Calculated properties

Calculations on Pd diffusing by the vacancy mechanism in TiAl₃ (I4/mmm) (substitutional on the Al site, paired with V_Al) with optB86b-vdW on r2SCAN geometries (remark: not checked against measurements; activation energies built on it missed their lab check) yield a migration barrier within the (001) plane of 1.32 eV, an upper bound on the migration barrier for three-dimensional diffusion of 1.48 eV and an E_saddle,max (solute hops) − E_min (solute–vacancy pair) of 1.32 eV.

Calculations on Hf diffusing by the vacancy mechanism in CuAl₂ (I4/mcm) (substitutional on the Al site, paired with V_Al) with PBEsol on r2SCAN geometries (remark: not checked against measurements; activation energies built on it missed their lab check) yield a migration barrier within the (110) plane of 1.69 eV, an upper bound on the migration barrier for three-dimensional diffusion of 2.93 eV and an E_saddle,max (solute hops) − E_min (solute–vacancy pair) of 1.63 eV.

Calculations on S migration by the interstitial mechanism in β-Ga2O3 (C2/m) (path: the lowest for long-range travel along one line, charge 0) with r²SCAN (remark: not checked against measurements) yield a migration energy ΔEm of 0.42 eV.

Calculations on Co diffusing by the vacancy mechanism in TaC (Fm3̄m) (substitutional on the Ta site, paired with V_Ta) with RPBE on r2SCAN geometries (remark: not checked against measurements; activation energies built on it missed their lab check) yield a 3D migration barrier of 3.91 eV and an E_saddle,max (solute hops) − E_min (solute–vacancy pair) of 1.12 eV.

With GGA-PBEsol, we obtain for diffusion of interstitial Sn in alpha-Ge (path: the lowest for long-range travel, charge +2) a migration energy ΔEm of 1.13 eV.

Calculations on the point defect Alᵢ in Al₃Ni (Pnma) with GGA-PBEsol (remark: the same calculation in r2SCAN missed its lab check on diffusion in compounds; its lowest form is Al on Ni's site plus Ni interstitial) yield an a-axis diffusion barrier of 0.72 eV, a Qa (E_f + Em), stoichiometric crystal at 300 °C of 2.73 eV, an activation energy for a-axis migration, measured from the lowest-lying metastable configuration on the path of 0.32 eV, an activation energy for migration along [010] of 0.49 eV, an activation energy for diffusion along b (formation + migration), stoichiometric crystal at 300 °C of 2.50 eV and an Em (∥ b) from the lowest metastable minimum on the path of 0.08 eV.

With RPBE, we obtain for Au-vacancy-assisted migration of Au-site Pd in Au (Fm3̄m) (path: the lowest for long-range travel) a migration energy ΔEm of 0.90 eV.

With r²SCAN, we obtain for the Cu adatom on (201̄)-oriented C2/m CuAl with a mixed Al/Cu top layer (ideal cut, cell with β = 125°) (remark: this method missed its lab check on pure metals' adatoms; a lower form of the defect may exist; another, rearranged cut of this plane is lower; this ideal face wouldn't be stable in equilibrium) a migration barrier along [01̄0] of 1.08 eV and a diffusion activation energy Q = E_f + Em along [01̄0], stoichiometric crystal at 300 °C of 1.27 eV.

Calculations on Rh migration by the interstitial mechanism in TiSi2 (Fddd) (axes a < b < c) with optB86b-vdW on r2SCAN geometries (remark: not checked against measurements) yield a 3D migration barrier of 1.01 eV and a solution energy at the highest saddle point, relative to bulk Rh of 2.57 eV.

Calculations on a vacant surface lattice site on (110)-oriented fcc Ir (unreconstructed surface) with RPBE (remark: the same calculation in r2SCAN missed its lab check on pure metals' adatoms) yield a migration barrier along [1̄10] of 1.46 eV, a total diffusion barrier along [1̄10] (formation energy plus migration barrier) of 1.90 eV, a migration energy Em for motion across [1̄10] of 1.46 eV and a Q (E_form + E_mig, diffusion ⊥ [1̄10]) of 1.90 eV.

With GGA-PBEsol, we obtain for Al-vacancy-assisted migration of Al-site Ga in θ-Al₂O₃ (path: the lowest for long-range travel along one line, charge -3) (remark: not checked against measurements) a migration energy ΔEm of 2.48 eV.

With optB86b-vdW on r2SCAN geometries, we obtain for Ru migration by the vacancy mechanism in Ta4N3 (I4/mmm) (an ordered alloy, on Ta's site, paired with a vacancy of Ta) (remark: not checked against measurements; activation energies built on it missed their lab check) a migration barrier within the (001) plane of 3.57 eV, an upper bound on the migration barrier for three-dimensional diffusion of 4.01 eV and an E_saddle,max (solute hops) − E_min (solute–vacancy pair) of 1.48 eV.

Calculations on diffusion of the Si self-interstitial along the coincidence interface of Pnma NiSi(010) with two sheets of graphene (cell matching 4:21, misorientation 12.6°, strain on graphene 2.4%/1%) with RPBE+D4 (remark: the same calculation in r2SCAN missed its lab check; an idealized interface) yield a migration barrier along [100] of 0.70 eV and a migration barrier along [001̄] of 0.70 eV.

With RPBE on r2SCAN geometries, we obtain for Pt migration by the vacancy mechanism in TiN (Fm-3m) (on N's site, paired with a vacancy of N) (remark: not checked against measurements; activation energies built on it missed their lab check) a 3D migration barrier of 3.07 eV and an E_saddle,max (solute hops) − E_min (solute–vacancy pair) of 1.63 eV.

Calculations on W diffusing by the vacancy mechanism in Zr (P6₃/mmc) (substitutional on the Zr site, paired with V_Zr) with optB86b-vdW on r2SCAN geometries (remark: not checked against measurements) yield a migration barrier within the (001) plane of 0.77 eV, an upper bound on the migration barrier for three-dimensional diffusion of 0.97 eV, an E_saddle,max (solute hops) − E_min (solute–vacancy pair) of 0.77 eV and a vacancy–solute binding energy, positive for attraction of 0.17 eV.

With r²SCAN, we obtain for the adatom in the W/bcc-W(310) system (larger periodic cell containing 156 sites, ideal bulk-truncated surface) (remark: this method missed its lab check) a migration barrier along [001] of 2.09 eV and a migration energy Em for motion across [001] of 2.97 eV.